Within r²SCAN, Ag7Au [C2/m] is found to have an average nearest-neighbor distance at the 12-coordinate Au site of 2.906 angstrom.